Calculated properties

Crystal; Space group; Case; Functional; Remark; Result
monoclinic indium gallium zinc oxide (InGaZnO₄); #10; Sn_In-Zn_Ga, cation-ordered structure, In site coordinated by 6 O, average distance 2.19 Å, total magnetic moment 1 μB for q = +1 and 0 μB for q = 0; r²SCAN; one charge would lose its carrier to a band; "offset ΔQ of the potential energy curve minima for charge states +1 and 0 0.93 amu^½ Å; maximum ionic displacement between the +1 and 0 charge states 0.05 Å"
gaseous SiCl4(PMe3); -; name: tetrachloro(trimethylphosphine)silicon; binary-encounter-Bethe (BEB) theory on Hartree-Fock orbitals with an ωB97M-V threshold; this method missed its lab check; maximum of the total ionization cross section σ_ion(E) for electron collisions 26.5 Å²
decomposition of adsorbed CH₃CH to adsorbed CH₃ and adsorbed CH on Hf/N-terminated HfN(100); -; -; RPBE//rev-vdW-DF2; not checked against measurements; surface reaction energy ΔE, each adsorbate in its own cell 0.32 eV
clean Cu(110) surface after addition of 8.4 Br/nm²; -; recoil ejection of Br from the surface, Br recoil perpendicular to and away from the surface, site 0.16 Å below the outermost atom, 5 Br–Cu surface bonds, cell area 0.72 nm², 0 K; r²SCAN; -; "average Br-Cu bond length to the surface before the kick 2.73 Å; atoms-in-molecules (AIM) charge on the kicked Br before the impulse -0.43 e; average Bader charge on the bonded Cu neighbours prior to recoil 0.21 e"
single Al adatom at a type-A step edge (square microfacet) of Rh(111); -; -; GGA-PBEsol; -; "distance to the nearest Rh atom at the step's foot 2.46 Å; net Bader charge at the bottom of the step 1.42 e; absolute value of the Hirshfeld magnetic moment at the step's foot 0.00 Bohr magnetons"
a free-standing (100) film of 6 cation layers cut from non-polar orthorhombic (Pbcn) HfO2; -; indexed on a 4.9 × 5.7 × 5.2 Å cell, at -1.5% biaxial strain, bare; HSE06 on r2SCAN+rVV10 geometries; "not checked against measurements; it may have no barrier to the lower form; only metastable"; "surface energy σ (mean of both faces, relative to the equally strained crystal) 2.08 J/m2; relative energy (unstrained monoclinic P21/c bulk taken as zero) 703.1 meV per cation; absolute vacuum-level difference between the two surfaces 0.00 eV"
surface reaction C5H5* → cyclo[CCHCHCHCH]* + H* over Ir(100); -; -; RPBE//rev-vdW-DF2; not checked against measurements; surface reaction energy ΔE, each adsorbate in its own cell 0.62 eV
MgO; Fm-3m; Na on Mg's site next to a vacancy of O, charge -1, atom: Mg with 5 O at 2.12 Å, 2.1 Å from the defect; r²SCAN; leaves out electrons in basins with no nucleus; "ground-state Bader charge of Mg 1.62 e; shift in the QTAIM atomic charge of Mg from its value in the defect-free crystal -0.05 e"